With a collision-limit estimate on ωB97M-V//PBE0-D3(BJ) with Lindemann falloff, we obtain for the gas-phase reaction CHCCHCCHCHO → CHCCCCHCHO + H (remark: not checked against measurements) a log10 of the upper-bound rate coefficient in s⁻¹ (300 °C, 100 Pa N2 buffer gas) of -14.6.